Q: What does PBE give for InTe (Pnnm)?
A: The density is 5.980 g/cm³, the mean distance to the nearest neighbour is 2.895 Å, the lattice constant a is 5.063 Å, the lattice constant b is 11.81 Å, the lattice constant c is 4.502 Å and the mean distance from the Te site to its 3 nearest neighbours is 2.924 Å.
In experiments on InTe (I4/mcm), the density is 6.29 g/cm³ (298 K).

Task: estimate the PET-OMAD-S+D3(BJ) (machine-learned potential) result for Ga2TeSe (R3m) (-1.2% biaxial strain in the (0001) plane).
Answer: lowest optical phonon at the zone centre (negative if imaginary) 41.34 cm⁻¹

Task: estimate the PBEsol result for PdNiSi2 (Pmm2).
Answer: lattice constant a 3.161 Å, lattice constant b 3.299 Å, lattice constant c 14.61 Å, density 7.235 g/cm³, mean distance to the nearest neighbour 2.343 Å and shortest distance from Pd to its first shell of neighbours 2.404 Å

Q: What does PBE give for CoCuAl2 (P4/mmm)?
A: The volume is 12.4 Å³ per atom.

Task: estimate the PBEsol result for BaAl2TiO6 (R32).
Answer: calculated band gap 1.61 eV

Task: estimate the PBE result for PbCdO2 (P4/nmm) (remark: doubtful).
Answer: hole mass (harmonic mean over directions) 0.987 m_e

Q: What does MACE-MPA-0 (machine-learned potential) give for AgIn (P3m1)?
A: The volume is 21.8 Å³ per atom.

Task: estimate the EAM (force field) result for Co3Pt3Cu2 (R3m).
Answer: lowest optical phonon at the zone centre (negative if imaginary) 32.83 cm⁻¹

Q: What does PBE give for Ni9Al3C (P4/mmm) (on the lattice of Ni9Ga3C)?
A: The calculated band gap is 0.00 eV.

Q: What does AM05 give for Rb2GeS3 (C2/m) (+4.5% biaxial strain in the (001) plane, other dimensions held)?
A: The calculated band gap is 2.19 eV.

Q: What does CHGNet 0.3.0 (machine-learned potential) give for RhPt (P4/mmm) (-1.6% biaxial strain in the (110) plane)?
A: The volume is 14.9 Å³ per atom.

Task: estimate the PBEsol result for HfNb (R-3m).
Answer: density of states within about 0.2 eV of the Fermi level 1.419 states/eV per atom, mean Fermi velocity 4.942 10⁵ m/s and energy relative to the C2/m structure 40.30 meV/atom

Q: What does PBE give for ScPb2SbO6 (Fm-3m)?
A: The lattice constant a is 8.191 Å, the density is 8.183 g/cm³, the mean distance to the nearest neighbour is 2.191 Å, the shortest distance from Sb to its first shell of neighbours is 2.003 Å and the longest distance from Sb to its first shell of neighbours is 2.003 Å.
Experimentally, it has a = 8.105 Å (double perovskite).

Task: estimate the r²SCAN result for cubic double perovskite MgSr2TeO6 (Fm-3m) (remark: doubtful).
Answer: hole mass (harmonic mean over directions) 1.128 m_e

Task: estimate the LDA result for Ti2GaAl (Cmmm) (+1.5% biaxial strain in the (100) plane).
Answer: density of states within about 0.2 eV of the Fermi level 0.855 states/eV per atom and mean Fermi velocity 3.145 10⁵ m/s

Q: What does PBEsol give for LaYGa2O6 (I-42m)?
A: The formation energy is -2.73 eV per atom.

Task: estimate the PBE result for NdLaCrGa6 (F-43m).
Answer: density of states within about 0.2 eV of the Fermi level 0.967 states/eV per atom, spin polarisation near the Fermi level 59.19 % and largest spin moment on one atom 2.992 μB

Task: estimate the PBEsol result for NbZrTi2Si4 (Pmmm).
Answer: formation energy -0.55 eV per atom

Q: What does optB88-vdW give for Pt2BeGe (Fm-3m)?
A: The volume is 14.2 Å³ per atom.

Task: estimate the PBEsol result for La3YFe4O12 (Im-3m).
Answer: formation energy -2.45 eV per atom

Q: What does PBE give for Pb2ZrTiO6 (Imm2) (remark: doubtful: it includes the strain energy of another functional's geometry)?
A: The formation energy is -2.35 eV per atom.

Q: What does PBE give for Lu2MnAl (Pbcm)?
A: The magnetic moment is 0.00 μB per atom.

Q: What does PBE give for antifluorite Li2Te (at 6 GPa) (remark: without LO-TO splitting)?
A: The highest zone-center phonon is 367 cm⁻¹.

Task: estimate the LDA result for PbTiO3 (Pm-3m) (on the lattice of PbZrO3) (remark: doubtful).
Answer: hole mass (harmonic mean over directions) 1.673 m_e